Simulation summary

We ran r2SCAN+U, with HSE06's ε∞ on beta-FeSO4 and found that its static εr is 7.7. Experiment gives FeSO4 (phase not stated) a static permittivity of 14.2 (288 K).
When TlSe [I4/mmm, No. 139] is calculated with r2SCAN, the formation energy per atom is -0.34 eV/atom. In experiments on TlSe (I4/mcm), the formation enthalpy is -14.65 kcal/mol (298 K).
We ran r2SCAN on K3Ba4Mn12Ga4As16 [P-3m1] and found that its formation energy per atom is -0.71 eV/atom.
When ThIrH [P-6m2, No. 187] is calculated with r2SCAN, the formation energy per atom is -0.48 eV/atom.
When GeSi3 [Pna21] is calculated with r2SCAN, the incompressibility is 91 GPa.
We ran r2SCAN on monoclinic NaSbS2 [C2/c, No. 15] and found that its G-modulus is 16 GPa and its Young's modulus E is 40 GPa.
We ran r2SCAN on MnAlSi [I4mm, No. 107] and found that its D_calc is 5.13 g cm⁻³, its formation energy with respect to competing phases is 30 meV atom⁻¹ and its crystal binding energy relative to isolated atoms is 4.12 eV/atom.
We ran optB86b-vdW on GeSe [Pmc21, No. 26] (without spin polarization) and found that its D_calc is 5.25 g cm⁻³ and its density of states at the Fermi energy is 0.007 per eV per atom. Experimentally, GeSe (orthorhombic, Pnma) has a density of 5.52 g/cm³.
We ran r2SCAN+U on Cs3MnO3 [P-1, No. 2] and found that its G-modulus is 12 GPa and its Young's modulus E is 33 GPa.
When the (10-1) surface of NbP2 [C2/m, No. 12] is calculated with PBEsol, the E_vac − EF is 5.08 eV.
We ran full matrix elements in PBEsol, on HSE06's bands on AgAlSi2As4 [I-4] (carriers: holes) and found that its hole mobility μh (full matrix elements) is 210 cm² V⁻¹ s⁻¹.
When the (01-12) surface of calcite LuBO3 [R-3c, No. 167] is calculated with r2SCAN, the surface energy per unit area is 1.15 J/m2.
When BaSn3S4 [Pm] is calculated with AMSET without the carriers' screening of phonons (r2SCAN's bands fitted to HSE06's, with spin-orbit coupling), the AMSET hole drift mobility at T = 600 K is 19 cm² V⁻¹ s⁻¹, the maximum p-type power factor at 600 K from AMSET is 4.5 μW/(cm K²), the p-type Seebeck coefficient S (10¹⁹ cm⁻³, 600 K, AMSET) is 311 μV/K, the peak p-type ZT at 600 K with an assumed lattice thermal conductivity is 0.24, the hole mobility μh at 600 K along the second-highest-mobility axis (AMSET) is 24 cm² V⁻¹ s⁻¹ and the hole POP scattering rate at 600 K (undoped crystal) is 192.0 per ps.
We ran r2SCAN on ZrW2N4 [Cc, No. 9] and found that its formation energy per atom is -1.10 eV/atom.
When CoAlO2 [R-3m] is calculated with r2SCAN, the D_calc is 4.98 g cm⁻³, the formation energy with respect to competing phases is 193 meV atom⁻¹, the crystal binding energy relative to isolated atoms is 5.69 eV/atom and the density of states at the Fermi energy is 0.16 per eV per atom.
When MgV2O3 [P-3m1, No. 164] (temperature: 300) is calculated with r2SCAN+U, the relative weight of four-phonon processes in the scattering of heat-conducting phonons at 300 K (r2SCAN+U Boltzmann transport) is 10.9 % and the phonon mean free path at 50% cumulative lattice thermal conductivity at 300 K (BTE, r2SCAN+U) is 32.2 nm.
When ScZrB2N [R3m, No. 160] is calculated with r2SCAN, the theoretical energy band gap is 0.00 eV.
When Tl2Hg4AlCl9 [P1, No. 1] is calculated with HSEsol, the atomic volume is 31.8 Å³ per atom.
When ScTi2B4N [R3m] is calculated with r2SCAN, the D_calc is 4.45 g cm⁻³, the crystal binding energy relative to isolated atoms is 6.66 eV/atom and the density of states at the Fermi energy is 0.116 per eV per atom.
When Ta2Nb2C3S2 [R-3m, No. 166] is calculated with r2SCAN+D4, the atomic volume is 13.7 Å³ per atom.
We ran r2SCAN, from the Fermi surface on Mg2Re4Si5 [Ibam, No. 72] and found that its mean free-carrier plasma frequency ωpl is 2.14 eV.
We ran HSE06 on Sr4La4Al6WSiO24 [Cmmm, No. 65] and found that its frequency of the highest optical mode at Γ calculated with the HSE06 hybrid functional, neglecting LO–TO splitting is 940 cm⁻¹.
When ZnB4N4 [P-3m1, No. 164] is calculated with r2SCAN+rVV10, the smallest principal plasma frequency ħω_p is 0.00 eV, the intermediate principal plasma energy normalized to the largest is 1, the α_sol (flat surface) is 70 %, the daylight transmittance at a film thickness of 10 nm is 91 %, the localized surface plasmon resonance quality factor −ε1/ε2 at 1550 nm is 5.21 and the reflectivity R(λ = 1550 nm) is 64 %.
When LaYIn2Bi4 [Pm] is calculated with r2SCAN+rVV10, the D_calc is 8.91 g cm⁻³, the formation energy with respect to competing phases is 4 meV atom⁻¹, the crystal binding energy relative to isolated atoms is 3.63 eV/atom and the density of states at the Fermi energy is 0.25 per eV per atom.
We ran r2SCAN+U on FeF4 [R-3c, No. 167] and found that its total magnetic moment per atom is 0.00 μ_B/atom.
When MgZr(BO3)2 [R-3] is calculated with r2SCAN, the proportion of the positive part of the thermal expansion coefficient α at 300 K cancelled by phonons with Grüneisen parameter γ < 0, from the r2SCAN functional is 3 % and the fully quasi-harmonic mean linear thermal expansivity at T = 300 K computed with r2SCAN is 6.6 ppm/°C.
We ran Boltzmann equation in r2SCAN+U on LaCrO3 [Pnma, No. 62] (temperature: 600) (remark: without scattering by spins) and found that its average κ_lat (r2SCAN+U, 600 K) is 3.20 W m-1 K-1, its smallest principal value of the lattice thermal conductivity tensor at 600 K from the Boltzmann transport equation with r²SCAN+U is 2.74 W m-1 K-1 and its lattice thermal conductivity anisotropy κ_max/κ_min at 600 K (r2SCAN+U, BTE) is 1.26.
When MnAlF5 [Cmcm, No. 63] is calculated with r2SCAN+U, the largest atomic magnetic moment is 4.19 μ_B, the Js is 0.00 T and the energy gain of the FM state over the most stable alternative spin configuration is -1 meV per magnetic atom. As measured, MnAlF5 (phase not stated) has an ordered moment of 4.05 μB (for Mn, 1.2 K).
We ran r2SCANh on CaSn3S4 [R3, No. 146] and found that its total magnetic moment per atom is 0.00 μ_B/atom.
When LaInSb2 [Pnma, No. 62] is calculated with r2SCAN, the atomic volume is 29.8 Å³ per atom.
We ran PBEsol on V5B2S2 [Cmce] and found that its incompressibility is 217 GPa.
We ran r2SCAN on RbKBaYSe3I [P21/m] and found that its G-modulus is 16 GPa and its Young's modulus E is 40 GPa.